A Si atom (in ClH2Si; bonded to 2 H and Cl, and to Si of the surface) of reacted SiH2Cl2 (split into ClH2Si (on Si) and Cl (on Si)) on bare Si(100), with buckled dimers (p(2×2)) (coverage 0.85 per nm²) was studied in r²SCAN ΔSCF on r²SCAN+rVV10 geometries (remark: its lab check passed, but had no case like this; other products may be lower), where its Si 2p3/2 core-electron binding energy (CEBE) from the adsorbate-free substrate's vacuum level on a scale anchored to one measured line equals 106.03 eV, its Si 2p3/2 chemical shift referenced to the substrate's own Si 2p3/2 line equals 1.78 eV, its Si 2p3/2 initial-state shift vs. the substrate line equals 0.68 eV and its relaxation contribution to the Si 2p3/2 chemical shift with respect to the substrate peak equals 1.10 eV.
A surface Si atom (bonded to 4 O; 1.8 Å below the surface's top heavy atom; one of 4 alike) of α-cristobalite SiO2(101) surface with 4.9 single silanol groups per nm² was studied in HSE06 ΔSCF on r²SCAN+rVV10 geometries (remark: its lab check passed, but had no case like this), where its Si 2p3/2 CEBE (vs. vacuum, calibrated to one measured line) equals 108.68 eV and its Si 2p3/2 chemical shift referenced to the substrate's own Si 2p3/2 line equals -0.01 eV.
Within PBEsol ΔSCF on r²SCAN+rVV10 geometries, a surface Si atom (bonded to 4 Ni and Si, and to F of the adsorbate; 0.1 Å above the adsorbate-free surface's top heavy atom) beside reacted SiF4 (split into F3Si (on Si) and F (on Si)) on bare NiSi(010), in the setting Pnma, whose b is the shortest axis (coverage 0.89 per nm²) (remark: its lab check passed, but had no case like this; the thin slab distorts; the surface is metastable, as it has a lower form; other products may be lower) is found to have an E_B(Si 2p3/2) (E_F = 0, calibrated to one experimental line) of 100.20 eV and a Si 2p3/2 chemical shift referenced to the substrate's own Si 2p3/2 line of 0.44 eV.